Simulation summary

MgO:Be (rock salt, 6 Be_Mg in 16 f.u.), lowest-energy config. found, stress = 0, SG P1, pseudocubic a ≤ b ≤ c, single domain, 0 K, const. strain by DFT (LDA) (remark: the same calculation in r2SCAN+rVV10 missed its lab check; the rock-salt cell is probably only metastable; the rock-salt cell is far from its ideal form; r2SCAN+rVV10 misses the rise in permittivity seen in real (Be,Mg)O films) -> mean static permittivity 11.5, static permittivity along c 20.8
Ruddlesden-Popper Sr4Ti3O10 with 1 La for Sr and 1 Na for Sr in 2 formula units, lowest arrangement found, stress-free, space group P1, the ideal Ruddlesden-Popper cell's axes a ≤ b, single domain at 0 K and fixed strain by r²SCAN+rVV10 with PBEsol's Born charges and ε∞ (remark: this method missed its lab check; the Ruddlesden-Popper cell can't hold tilts that may lower it; the cell is polar, so this may be a frozen ferroelectric's response; its force constants are noisier than usual) -> mean static permittivity 108, static permittivity along a 169, static permittivity along b 129, static permittivity along c 25.9
monoclinic (P21/c) ZrO2 with Mg on 6.25% of the cation sites and W on 6.25% of the cation sites, stress-free, one quasi-random Zr28Mg2W2O64 cell by DFT-HSE06 -> mean static permittivity (at fixed strain) 20.5, lowest principal static permittivity (at fixed strain) 16.7, middle principal static permittivity (at fixed strain) 21.5, highest principal static permittivity (at fixed strain) 23.1
P21/c monoclinic phase of Hf<sub>0.5</sub>Zr<sub>0.5</sub>O<sub>2</sub> with Tm dopants at 12.5% of cation sites and charge-neutralizing O vacancies at 3.12% of sites, stress-free, Hf<sub>14</sub>Zr<sub>14</sub>Tm<sub>4</sub>O<sub>62</sub> SQS supercell, one configuration by DFT-r2SCAN -> mean static permittivity (at fixed strain) 18.4, lowest principal static permittivity (at fixed strain) 15.9, middle principal static permittivity (at fixed strain) 18.8, highest principal static permittivity (at fixed strain) 20.4
monoclinic Hf<sub>0.5</sub>Zr<sub>0.5</sub>O<sub>2</sub> of space group P21/c doped with La at a 6.25% cation-site fraction and H at a 3.12% anion-site fraction, stress-free, Hf<sub>15</sub>Zr<sub>15</sub>La<sub>2</sub>O<sub>62</sub>H<sub>2</sub> SQS supercell, one configuration by r²SCAN+rVV10 -> mean static permittivity (at fixed strain) 19.2, lowest principal static permittivity (at fixed strain) 15.9, middle principal static permittivity (at fixed strain) 20.1, highest principal static permittivity (at fixed strain) 21.5
polar orthorhombic (Pca21) Hf0.5Zr0.5O2 with Al on 6.25% of the cation sites and F on 3.12% of the anion sites, stress-free, one quasi-random Hf15Zr15Al2O62F2 cell by DFT (LDA) -> mean static permittivity (at fixed strain) 22.4, static permittivity along the long axis a (at fixed strain) 19.1, static permittivity along b (at fixed strain) 24.2, static permittivity along the polar axis c (at fixed strain) 23.8
tetragonal polymorph of ZrO<sub>2</sub> (P42/nmc) with 12.5% of its cations replaced by Ce so that one cation plane normal to the polar phase's a axis is filled before the adjacent one is started, supercell of Zr<sub>28</sub>Ce<sub>4</sub>O<sub>64</sub>, σ<sub>ij</sub> = 0 for all components by DFT (LDA) (remark: the same calculation in r2SCAN+rVV10 missed its lab check) -> mean static permittivity (at fixed strain) 40.0, lowest principal static permittivity (at fixed strain) 22.6, middle principal static permittivity (at fixed strain) 48.2, highest principal static permittivity (at fixed strain) 49.3
BaO:Ca (rock salt, 1 Ca_Ba in 16 f.u.), SG R3m, relaxed to stress = 0, a<sub>pc</sub> ≤ b<sub>pc</sub> ≤ c<sub>pc</sub>, 1 domain, 0 K, const. strain by DFT (LDA) (remark: the same calculation in r2SCAN+rVV10 missed its lab check; the cell is polar, so this may be a frozen ferroelectric's response) -> mean static permittivity 60.2, static permittivity along a 60.2, static permittivity along b 60.2, static permittivity along c 60.2
tetragonal P42/nmc Hf<sub>0.5</sub>Zr<sub>0.5</sub>O<sub>2</sub> with La and W substituting 6.25% and 3.12% of the cations, respectively, stress-free, Zr<sub>15</sub>Hf<sub>14</sub>La<sub>2</sub>WO<sub>64</sub> SQS supercell, one configuration by r²SCAN+rVV10 (remark: this method missed its lab check) -> mean static permittivity (at fixed strain) 40.0, lowest principal static permittivity (at fixed strain) 23.4, middle principal static permittivity (at fixed strain) 45.4, highest principal static permittivity (at fixed strain) 51.2
polar o-Hf<sub>0.5</sub>Zr<sub>0.5</sub>O<sub>2</sub> co-doped on the cation sublattice with Ga (6.25%) and P (6.25%), stress-free, Hf<sub>14</sub>Zr<sub>14</sub>Ga<sub>2</sub>P<sub>2</sub>O<sub>64</sub> SQS supercell, one configuration by DFT (LDA) -> mean static permittivity (at fixed strain) 23.3, static permittivity along the long axis a (at fixed strain) 19.8, static permittivity along b (at fixed strain) 24.1, static permittivity along the polar axis c (at fixed strain) 26.0
rutile TiO<sub>2</sub> with 1 Ti replaced by Gd and 1 by Ta in a supercell of 16 formula units, minimum-energy arrangement among those tried, cell and ions relaxed to zero stress, Cm, a ≤ b along the undistorted rutile axes, single-domain state, fixed cell, 0 K by DFT-PBEsol (remark: the same calculation in r2SCAN+rVV10 missed its lab check; the rutile cell can't hold a distortion that may lower it; functionals disagree on how polar it is; the cell is polar, so this may be a frozen ferroelectric's response; undoped rutile TiO2 comes out much too soft) -> mean static permittivity 222, static permittivity along a 233, static permittivity along b 233, static permittivity along c 200
superlattice of alternating rutile TiO<sub>2</sub> and GeO<sub>2</sub> layers in the (101) orientation, P21/c, 3:1 cation planes per period, zero-stress geometry, ideal rutile frame, monodomain, fixed strain, 0 K by DFT-PBEsol (remark: the same calculation in r2SCAN+rVV10 missed its lab check; undoped rutile TiO2 comes out much too soft) -> mean static permittivity 144, static permittivity normal to the layers 61.3, static permittivity along a 192, static permittivity along b 97.1, static permittivity along c 142
La/H co-substituted tetragonal Hf<sub>0.5</sub>Zr<sub>0.5</sub>O<sub>2</sub> of space group P42/nmc, with La on 3.12% of cation sites and H on 1.56% of anion sites, stress-free, Zr<sub>16</sub>Hf<sub>15</sub>LaO<sub>63</sub>H SQS supercell, one configuration by DFT (LDA) (remark: the same calculation in r2SCAN+rVV10 missed its lab check) -> mean static permittivity (at fixed strain) 54.5, lowest principal static permittivity (at fixed strain) 20.5, middle principal static permittivity (at fixed strain) 57.9, highest principal static permittivity (at fixed strain) 85.1
3.12 cat.% Mg-doped tetragonal HfO<sub>2</sub> (P42/nmc) with 1.56% compensating plus 3.12% uncompensated vacancies on the O sites, stress-free, Hf<sub>31</sub>MgO<sub>61</sub> SQS supercell, one configuration by DFT-PBEsol (remark: the same calculation in r2SCAN+rVV10 missed its lab check; the tetragonal cell is distorted, and is tetragonal only on average; the cell is held, and may deform if free; linear only in small fields; functionals disagree widely; the atoms moved further after the cell was relaxed, which leaves some stress) -> mean static permittivity (at fixed strain) 33.7, lowest principal static permittivity (at fixed strain) 20.2, middle principal static permittivity (at fixed strain) 33.1, highest principal static permittivity (at fixed strain) 47.9
perovskite SrZrO<sub>3</sub> with 2 Zr replaced by Sn in a supercell of 8 formula units, 1 SQS cell, unstressed, sp. gr. P21/m, a<sub>pc</sub> ≤ b<sub>pc</sub> ≤ c<sub>pc</sub>, monodomain, 0 K, const. strain by DFT (LDA) (remark: the same calculation in r2SCAN+rVV10 missed its lab check) -> mean static permittivity 26.6, static permittivity along a 29.3, static permittivity along b 25.4, static permittivity along c 25.1
perovskite BaZrO3 with 1 Ce for Zr in 8 formula units, stress-free, space group R-3, pseudocubic axes a ≤ b ≤ c, single domain at 0 K and fixed strain by DFT (LDA) (remark: the same calculation in r2SCAN+rVV10 missed its lab check) -> mean static permittivity 50.1, static permittivity along a 50.1, static permittivity along b 50.1, static permittivity along c 50.1
tetragonal P42/nmc HfO<sub>2</sub> with Ca and Ta substituting 6.25% and 12.5% of the cations, respectively, stress-free, Hf<sub>26</sub>Ta<sub>4</sub>Ca<sub>2</sub>O<sub>64</sub> SQS supercell, one configuration by DFT-PBEsol (remark: the same calculation in r2SCAN+rVV10 missed its lab check; the tetragonal cell is distorted, and is tetragonal only on average) -> mean static permittivity (at fixed strain) 34.2, lowest principal static permittivity (at fixed strain) 18.7, middle principal static permittivity (at fixed strain) 36.7, highest principal static permittivity (at fixed strain) 47.3
t-HfO<sub>2</sub>:Tb (P42/nmc) with 18.8% Tb on the cation sublattice and 4.69% charge-compensating V_O on the O sublattice, stress-free, Hf<sub>26</sub>Tb<sub>6</sub>O<sub>61</sub> SQS supercell, one configuration by DFT-HSE06 (remark: the same calculation in r2SCAN+rVV10 missed its lab check; the tetragonal cell is distorted, and is tetragonal only on average; linear only in small fields; functionals disagree widely; nearer to cubic than to tetragonal) -> mean static permittivity (at fixed strain) 37.2, lowest principal static permittivity (at fixed strain) 26.6, middle principal static permittivity (at fixed strain) 33.0, highest principal static permittivity (at fixed strain) 52.0
rutile TiO<sub>2</sub> with 1 Ti replaced by Ce in a supercell of 16 formula units, stress-free, space group Cm, the ideal rutile cell's axes a ≤ b, single domain at 0 K and fixed strain by r²SCAN+rVV10 with PBEsol's Born charges and ε∞ (remark: this method missed its lab check; the rutile cell can't hold a distortion that may lower it; functionals disagree over twofold along one direction; functionals disagree on how polar it is; the cell is polar, so this may be a frozen ferroelectric's response; undoped rutile TiO2 comes out much too soft) -> mean static permittivity 650, static permittivity along a 238, static permittivity along b 241, static permittivity along c 1470
perovskite SrZrO<sub>3</sub> with 1 Sr replaced by Cd in a supercell of 8 formula units, unstressed, Pm symmetry, axes ordered a ≤ b ≤ c (pseudocubic), single domain, 0 K, fixed strain by DFT (LDA) (remark: the same calculation in r2SCAN+rVV10 missed its lab check; the cell is polar, so this may be a frozen ferroelectric's response) -> mean static permittivity 32.9, static permittivity along a 33.6, static permittivity along b 31.3, static permittivity along c 33.7
polar orthorhombic Hf<sub>0.75</sub>Zr<sub>0.25</sub>O<sub>2</sub> (space group 29) with cation-site Ba at 6.25% and compensating O vacancies on 3.12% of the O sublattice, stress-free, Hf<sub>23</sub>Zr<sub>7</sub>Ba<sub>2</sub>O<sub>62</sub> SQS supercell, one configuration by DFT (LDA) -> mean static permittivity (at fixed strain) 22.3, static permittivity along the long axis a (at fixed strain) 20.5, static permittivity along b (at fixed strain) 22.8, static permittivity along the polar axis c (at fixed strain) 23.7
perovskite SrZrO<sub>3</sub> with 1 Zr replaced by Si in a supercell of 8 formula units, SG R-3, relaxed to stress = 0, a<sub>pc</sub> ≤ b<sub>pc</sub> ≤ c<sub>pc</sub>, 1 domain, 0 K, const. strain by DFT (LDA) (remark: the same calculation in r2SCAN+rVV10 missed its lab check) -> mean static permittivity 44.9, static permittivity along a 44.9, static permittivity along b 44.9, static permittivity along c 44.9
tetragonal P42/nmc ZrO<sub>2</sub> with La and V substituting 9.38% and 9.38% of the cations, respectively, stress-free, Zr<sub>26</sub>La<sub>3</sub>V<sub>3</sub>O<sub>64</sub> SQS supercell, one configuration by r²SCAN+rVV10 (remark: this method missed its lab check; the tetragonal cell is distorted, and is tetragonal only on average) -> mean static permittivity (at fixed strain) 34.8, lowest principal static permittivity (at fixed strain) 25.2, middle principal static permittivity (at fixed strain) 35.4, highest principal static permittivity (at fixed strain) 43.8
polar orthorhombic (Pca21) HfO2 with La on 12.5% of the cation sites and compensating vacancies on 3.12% of the O sites, with the dopants filling adjacent cation planes in turn, normal to the polar phase's b axis, stress-free, Hf28La4O62 cell by DFT-r2SCAN -> mean static permittivity (at fixed strain) 24.0, static permittivity along the long axis a (at fixed strain) 21.6, static permittivity along b (at fixed strain) 24.0, static permittivity along the polar axis c (at fixed strain) 26.3